Computed values

Task: estimate the r²SCAN result for monoclinic PtMoW₂ (space group P2₁/m).
Answer: energy of formation -0.1 eV per atom

Task: estimate the r²SCAN result for tetragonal MoNbN (space group P4/nmm).
Answer: resistivity at 300 K 14 μΩ cm

Task: estimate the the Bethe-Salpeter equation (on r2SCAN's bands) result for KH2PO4 (space group Fdd2) (gap: G0W0).
Answer: binding energy of the lowest singlet exciton by the Bethe-Salpeter equation 1.307 eV, height of the first bright exciton above the lowest singlet 291 meV, separation of the lowest singlet from the first that isn't dark 0.000 meV, total oscillator strength of the first bright exciton 0.12 per nm³, best-polarised oscillator strength of the first bright exciton 0.4 per nm³ and height of the lowest singlet exciton above the lowest triplet 241.5 meV

Q: What does r²SCAN give for orthorhombic Pt₂BaRa (space group Amm2)?
A: The energy of formation is -0.8 eV per atom.

Task: estimate the r²SCAN result for orthorhombic Li₂HF (space group Pmc2₁).
Answer: electronic permittivity by r2SCAN 2.28

Q: What does B3LYP give for tetragonal Cu₃Cl₄ (space group I-42m)?
A: The energy of formation is -0.7 eV per atom.

Task: estimate the r²SCAN result for monoclinic Co₂Mg₃O₆ (space group C2/m) (ISPIN = 1).
Answer: energy of formation -2.2 eV per atom

Q: What does r2SCAN+rVV10 give for tetragonal Cd₂PCl (space group I-42d)?
A: The density is 4.43 g/cm³, the energy above competing phases is 61 meV/atom and the cohesive energy is 2.45 eV/atom.

Task: estimate the r²SCAN result for tetragonal Bi₄PbCd₃Cs₂ (space group P-4m2).
Answer: plasmonic quality −ε1/ε2 at 633 nm 0.00, reflectance at 633 nm 40 %, transmittance of daylight through a film 10 nm thick 22 % and contrast of the reflectance between polarisations at 633 nm 11 points

Q: What does r²SCAN give for triclinic Ga₂Si₂O₇ (space group P-1) (remark: without LO-TO splitting)?
A: The top optical phonon is 1160 cm⁻¹.

Task: estimate the vdW-DF-cx result for NbSCl (space group P-3m1).
Answer: net moment 0.0 μB per atom

Q: What does r2SCAN, at 300 K with vibrations give for KB6 (space group Pm-3m)?
A: The volume at 300 K with vibrations by r2SCAN is 10.81 Å³ per atom.

Task: estimate the r2SCAN+rVV10 result for rhombohedral NaGeP (space group R3m) (remark: without LO-TO splitting).
Answer: top optical phonon 372 cm⁻¹

Task: estimate the r²SCAN result for pyrochlore Zr₂Ho₂O₇.
Answer: bulk modulus 182 GPa

Task: estimate the r2SCAN+rVV10 result for Tl3SbS4 (space group P-1).
Answer: density-of-states mass of the electrons 0.62 mₑ, electron mass in the lightest direction 0.30 mₑ, electron mass in the heaviest direction 0.59 mₑ, electrons' distance to the next band at their edge 0.46 eV, density-of-states mass of the holes 2.51 mₑ and hole mass in the lightest direction 0.59 mₑ

Task: estimate the r²SCAN result for tetragonal RhSr₃Si (space group P4/nmm).
Answer: density 3.58 g/cm³ and cohesive energy 3.59 eV/atom

Q: What does r²SCAN give for monoclinic AlKSi₂O₆ (space group C2)?
A: The static permittivity is 5.
Experiment gives AlKSi2O6 (leucite, I41/a) a static permittivity of 7.13 (at radio frequency).

Task: estimate the r²SCAN result for cubic RbBO₂ (rubidium metaborate) (space group Fd-3m).
Answer: density 4.99 g/cm³, energy above competing phases 305 meV/atom and cohesive energy 5.29 eV/atom

Q: What does r²SCAN give for hexagonal Hg₂BaLi₃ (space group P6/mmm)?
A: The net moment is 0.0 μB per atom.

Task: estimate the r2SCAN+rVV10 result for KSn2Br5 (space group I4/mcm).
Answer: energy of formation -1.1 eV per atom

Task: estimate the r²SCAN result for tetragonal PbCsBrF₂ (space group P4mm).
Answer: net moment 0.0 μB per atom

Task: estimate the r2SCAN+rVV10 result for Sn2SeBr2 (space group R-3m).
Answer: lowest optical vibration at Γ 29 cm⁻¹, highest vibration at Γ, with the longitudinal shift 168 cm⁻¹ and mean frequency of the polar vibrations 29 cm⁻¹

Task: estimate the r²SCAN result for tetragonal W₃CuO₉ (space group P4/mmm).
Answer: volume 13 Å³ per atom

Task: estimate the r²SCAN result for rhombohedral Ta₃Rb₄SbO₁₂ (space group R-3m) (remark: without LO-TO splitting).
Answer: top optical phonon 853 cm⁻¹

Q: What does HSE give for Cs2Ta3ReO12 (space group R3m)?
A: The calculated least direct gap is 3.49 eV and the density is 6.93 g/cm³.

Task: estimate the GGA-PBEsol result for monoclinic Nb₂ScTbO₈ (space group C2).
Answer: least principal strain coefficient in a field along the polar axis -2.3 pC/N, largest coupling of a shear thickness vibration 4.7 %, largest transverse coefficient e31,f of a clamped film 1.15 C/m² and largest harvesting figure e31,f²/ε 6.1 GPa

Q: What does Boltzmann equation in r2SCAN give for tetragonal Pr₄O₄TeSe (space group P4/mmm) (temperature: 300)?
A: The mean lattice thermal conductivity at 300 K by the Boltzmann equation in r2SCAN is 5.07 W/(m K), the lattice thermal conductivity in r2SCAN at 300 K in the worst direction is 1.77 W/(m K), the ratio of the lattice thermal conductivity in r2SCAN at 300 K in the best direction to that in the worst is 3.8, the mean width of the phonons, as a share of their frequency, in r2SCAN at 300 K is 1.8 % and the share of the lattice thermal conductivity that is tunnelling between modes at 300 K by the Boltzmann equation in r2SCAN is 3 %.

Task: estimate the r²SCAN result for cubic BeS₂ (space group Pa-3).
Answer: energy of formation -0.5 eV per atom

Q: What does r2SCAN+rVV10 give for Ca(N3)2 (space group Fddd) (remark: without LO-TO splitting)?
A: The top optical phonon is 2191 cm⁻¹.

Task: estimate the r²SCAN result for tetragonal Cu₃SbTe₄ (space group I-42m).
Answer: net moment 0.0 μB per atom

Q: What does r²SCAN give for Cs2SiP2 (space group Ibam)?
A: The density is 3.53 g/cm³, the energy above competing phases is -119 meV/atom and the cohesive energy is 3.18 eV/atom.

Q: What does r2SCAN+rVV10 give for tetradymite-type Sb₂Te₂Se?
A: The hole mass in the heaviest direction is 0.141 mₑ, the holes' distance to the next band at their edge is 1.45 eV and the mean hole mass within the layers is 0.14 mₑ.